| Compound | Space group | Method | Result |
|---|---|---|---|
| ordered Rb₀.₅K₀.₅AgSe | P4mm | PBEsol+D3(BJ)-ATM | elastic constant C33 56.73 GPa; elastic constant C44 9.62 GPa; isotropic Poisson ratio (VRH) 0.322; polycrystalline longitudinal sound velocity 3.171 km s⁻¹; isotropic aggregate V_S 1.625 km s⁻¹; elastic-constant Debye temperature T_D 186.4 K |
| B1 F1 Te1 | R3m | rev-vdW-DF2 | elastic constant C33 23.43 GPa; elastic constant C44 6.76 GPa; isotropic Poisson ratio (VRH) 0.198 |
| NaVNiAs2 | I-4m2 | DFT (PBEsol) | elastic constant C33 35.69 GPa; elastic constant C44 17.55 GPa; isotropic Poisson ratio (VRH) 0.320; polycrystalline longitudinal sound velocity 3.572 km s⁻¹; isotropic aggregate V_S 1.839 km s⁻¹; elastic-constant Debye temperature T_D 235.6 K |
| Cr3 Mn1 Ta2 | R3̄m | DFT (PBEsol) | elastic constant C33 405.0 GPa; elastic constant C44 71.64 GPa; isotropic Poisson ratio (VRH) 0.366; polycrystalline longitudinal sound velocity 5.555 km s⁻¹; isotropic aggregate V_S 2.553 km s⁻¹; elastic-constant Debye temperature T_D 362.0 K |
| Cs1 I1 O6 Pd1 | P312 | DFT (PBEsol) | elastic constant C33 56.94 GPa; elastic constant C44 11.79 GPa; isotropic Poisson ratio (VRH) 0.310; polycrystalline longitudinal sound velocity 4.135 km s⁻¹; isotropic aggregate V_S 2.169 km s⁻¹; elastic-constant Debye temperature T_D 278.8 K |
| Sc3PTe2 | I4/mmm | DFT (PBEsol) | elastic constant C33 99.33 GPa; elastic constant C44 31.96 GPa; isotropic Poisson ratio (VRH) 0.254; polycrystalline longitudinal sound velocity 4.950 km s⁻¹; isotropic aggregate V_S 2.843 km s⁻¹; elastic-constant Debye temperature T_D 333.3 K |
| Al3 Pt2 Y1 | P6/mmm | HSE06 hybrid DFT | elastic constant C33 327.1 GPa; elastic constant C44 81.16 GPa; isotropic Poisson ratio (VRH) 0.260; polycrystalline longitudinal sound velocity 5.258 km s⁻¹; isotropic aggregate V_S 2.995 km s⁻¹; elastic-constant Debye temperature T_D 382.4 K |
| Al1 Au1 Ta1 | P6₃/mmc | DFT (PBEsol) | elastic constant C33 276.4 GPa; elastic constant C44 82.57 GPa; isotropic Poisson ratio (VRH) 0.317; polycrystalline longitudinal sound velocity 4.565 km s⁻¹; isotropic aggregate V_S 2.365 km s⁻¹; elastic-constant Debye temperature T_D 310.7 K |
| Bi3 I1 O4 | P4/mmm | DFT (PBEsol) | elastic constant C33 73.77 GPa; elastic constant C44 27.28 GPa; isotropic Poisson ratio (VRH) 0.273; polycrystalline longitudinal sound velocity 3.564 km s⁻¹; isotropic aggregate V_S 1.991 km s⁻¹; elastic-constant Debye temperature T_D 248.2 K |
| Au1 Hf1 Zn4 | P6/mmm | DFT (PBEsol) | elastic constant C33 206.7 GPa; elastic constant C44 31.74 GPa; isotropically averaged Drude plasma energy 5.718 eV; intraband plasma energy for polarisation parallel to the basal plane 5.114 eV; bare c-axis plasma frequency ω_p,c 6.767 eV; orientationally averaged ρλ figure of merit 11.41 10⁻¹⁶ Ω m² |
| Nb2 Pt3 | I4/mmm | DFT (PBEsol) | elastic constant C33 416.8 GPa; elastic constant C44 138.4 GPa; isotropic Poisson ratio (VRH) 0.304; polycrystalline longitudinal sound velocity 5.012 km s⁻¹; isotropic aggregate V_S 2.658 km s⁻¹; elastic-constant Debye temperature T_D 353.4 K |
| Ga1 Sr1 Y1 | I4/mmm | DFT (PBEsol) | elastic constant C33 67.92 GPa; elastic constant C44 16.07 GPa; isotropic Poisson ratio (VRH) 0.248; polycrystalline longitudinal sound velocity 3.767 km s⁻¹; isotropic aggregate V_S 2.180 km s⁻¹; elastic-constant Debye temperature T_D 230.0 K |